Calculated properties

Calculations on the P_Te defect in Sb2 Sc3 Te1 (space group P6₃/mmc, hexagonal) (site fraction 1/6) with GGA-PBEsol yield a density of states within about 0.4 eV of the Fermi energy of 0.391 states/eV per atom.
Calculations on B2 NiAl (space group Pm-3m) with GGA-PBEsol yield a density of states within about 0.4 eV of the Fermi energy of 0.435 states/eV per atom.
With optB86b-vdW, we obtain for a neutral P interstitial in Hf4Bi2AsP (space group P-3m1) (32-atom cell) a density of states within about 0.4 eV of the Fermi energy of 0.354 states/eV per atom.
With GGA-PBEsol, we obtain for UCoGe (space group Pnma) a density of states within about 0.4 eV of the Fermi energy of 1.611 states/eV per atom, a spin polarization near the Fermi level of 42.04 % and a maximum site-projected spin moment of 1.034 Bohr magnetons.
Calculations on the neutral Auᵢ defect in Au1 Cu1 Mg3 Pd1 Y3 (space group P3, trigonal) (27-atom supercell) with r2SCAN+SOC yield a density of states within about 0.4 eV of the Fermi energy of 0.661 states/eV per atom.
With LAK, we obtain for the Sb_Sn defect in Ti-Sn compound Ti₂Sn (space group P6₃/mmc, hexagonal) (dopant: Sb, 25%) a density of states within about 0.4 eV of the Fermi energy of 0.917 states/eV per atom.
With GGA-PBEsol, we obtain for the neutral V_Pd defect (6-fold site) in palladium selenide (Pd₅Se₈) (space group I-4m2, tetragonal) (26-atom supercell) (remark: doubtful: it relaxed to a cell whose proportions differ from the given one's by over 8%) a density of states within about 0.4 eV of the Fermi energy of 0.486 states/eV per atom.
With SOGGA, we obtain for the Au-Zn-Al compound Au₈ZnAl₂ (space group P-1, triclinic) a density of states within about 0.4 eV of the Fermi energy of 0.242 states/eV per atom.
Calculations on the Hf_Yb defect in Cl1 H2 O2 Yb1 (space group P2₁/m, monoclinic) (dopant: Hf, 8.33%) with r2SCAN meta-GGA (remark: doubtful) yield a density of states within about 0.4 eV of the Fermi energy of 1.916 states/eV per atom.
With DFT-LDA, we obtain for yttrium iridium rhodium germanide (Y₂IrRh₃Ge₄) (space group P-4m2, tetragonal) a density of states within about 0.4 eV of the Fermi energy of 0.489 states/eV per atom.
With HSE06 hybrid DFT, we obtain for the Ti-In compound Ti₅In₃ (space group P6₃/mcm, hexagonal) a density of states within about 0.4 eV of the Fermi energy of 0.753 states/eV per atom.
Calculations on C1 Fe2 Ge2 La1 Y1 (space group Cm, monoclinic) with HSEsol yield a density of states within about 0.4 eV of the Fermi energy of 0.345 states/eV per atom.